Q: What does r2SCAN ΔSCF on r2SCAN+rVV10 geometries give for an N atom (in C11H24HfN3, which has no bond to the surface; bonded to 2 C and Hf; one of 2 alike) of reacted HfCp(NMe2)3 (turned into C11H24HfN3 (with H from the slab, with no bond to the surface)) on TiN(111), with a full layer of O in the places of the next N, and H on one O in three (coverage 0.62 per nm²) (remark: its lab check passed, but had no case like this; an idealized termination; other products may be lower)?
A: The initial-state term of ΔE$_{B}$(N 1s) relative to the substrate line is 0.94 eV.